Calculated properties

| crystal | symmetry | case | functional | remark | result |
|---|---|---|---|---|---|
| Cr3Si-type PtTi3 | - | Mo at the Ti position, 1 out of 24 | HSE06 | doubtful: it includes the strain energy of another functional's geometry | substitution energy 0.02 eV |
| GaGeSb | P-3m1 | neutral Sb vacancy, 24-atom cell | r2SCAN | - | DOS near EF (about ±0.4 eV) 0.136 states/eV per atom |
| Ru3Ti2Sc | P4/mmm | Au at the Ru position (next to 6 Ru and 8 Ti), 1 out of 12 | r2SCAN | doubtful | substitution energy 0.68 eV |
| ordered Sc0.5Ga0.25Al0.25N | Cm | - | HSE06 | - | computed maximum bandgap in the neighbourhood of the Fermi energy 3.384 eV; computed ε(lowest unoccupied) − ε(highest occupied) 3.384 eV |
| Sc3Ge4 | Cmcm | neutral Ge interstitial, Ge-rich limit, 42-atom supercell | r²SCAN+D3(BJ)-ATM | doubtful: it includes the strain energy of another functional's geometry | E_f 1.63 eV |
| (10-10) ZnBa surface | P63/mmc | slab thickness = 12.0 Å | HSE06 | - | computed band gap 0.00 eV |
| ordered GeMgS1.5Te0.5 | Cm | - | PBEsol | - | cell volume per atom 20.6 Å³/atom |
| Al5Mg7Sr | Cm | neutral vacant Mg site (next to 5 Al, 8 Mg and 1 Sr), 26-atom supercell, elemental reference states | r2SCAN | - | E_f 0.97 eV |
| (10-10) RhMg2Si surface | P63/mmc | slab thickness = 10.8 Å | HISS | doubtful: it includes the strain energy of another functional's geometry | γ_surf 1.73 J/m² |
| 6H-ZnS | P63mc | Ti at the Zn position (site 1 of 3), 1 out of 18 | revPBE0 | - | computed ε(lowest unoccupied) − ε(highest occupied) 2.445 eV; net spin magnetization integrated over the cell 2 Bohr magnetons; maximum site-projected spin moment 1.582 Bohr magnetons |
| InTlK2O4 | P2/m | Cd at the Tl position, 1 out of 6 | PBEsol | - | computed maximum bandgap in the neighbourhood of the Fermi energy 1.228 eV; computed ε(lowest unoccupied) − ε(highest occupied) 0.000 eV |
| Cs3H2F | I4/mmm | - | HSE06 | - | formation enthalpy -1.02 eV per atom |